DFT results

At the RPBE on r2SCAN geometries level, Hf dissolved in molybdenum mononitride (Pnma, no. 62) (element-rich limits at μi = μi(pure element) or where a vacancy formation energy reaches zero, other compounds neglected) (remark: the same calculation in r2SCAN missed its lab check; the perfect host can distort, which makes this less sure; this route is in doubt) shows a Mo-rich equilibrium activation enthalpy of diffusion via V_Mo, with its most stable site as the zero of energy of 2.98 eV and an activation energy for Mo-vacancy-mediated diffusion at equilibrium under N-rich conditions, referenced to the most stable site of 2.54 eV.

At the RPBE on r2SCAN geometries level, Be dissolved in molybdenum monocarbide (P-6m2, no. 187) (element-rich limits at μi = μi(pure element) or where a vacancy formation energy reaches zero, other compounds neglected) (remark: the same calculation in r2SCAN missed its lab check) shows a Mo-rich equilibrium activation enthalpy of diffusion via V_Mo, with its most stable site as the zero of energy of 11.02 eV, an activation energy for C-vacancy-mediated diffusion at equilibrium under Mo-rich conditions, referenced to the most stable site of 5.44 eV, an activation energy for Mo-vacancy-mediated diffusion at equilibrium under C-rich conditions, referenced to the most stable site of 10.28 eV and a C-rich equilibrium activation enthalpy of diffusion via V_C, with its most stable site as the zero of energy of 6.17 eV.

At the r²SCAN level, Re dissolved in molybdenum hemicarbide (Pbcn, no. 60) (element-rich limits at μi = μi(pure element) or where a vacancy formation energy reaches zero, other compounds neglected) (remark: this method missed its lab check) shows a Mo-rich equilibrium activation enthalpy of diffusion via V_Mo, with its most stable site as the zero of energy of 5.06 eV and an activation energy for Mo-vacancy-mediated diffusion at equilibrium under C-rich conditions, referenced to the most stable site of 4.80 eV.

At the optB86b-vdW on r2SCAN geometries level, Au dissolved in Mo3Al (Pm-3n, no. 223) (element-rich limits at μi = μi(pure element) or where a vacancy formation energy reaches zero, other compounds neglected) (remark: the same calculation in r2SCAN missed its lab check; this route is in doubt) shows a Mo-rich equilibrium activation enthalpy of diffusion via V_Mo, with its most stable site as the zero of energy of 6.43 eV and an activation energy for Mo-vacancy-mediated diffusion at equilibrium under Al-rich conditions, referenced to the most stable site of 5.03 eV.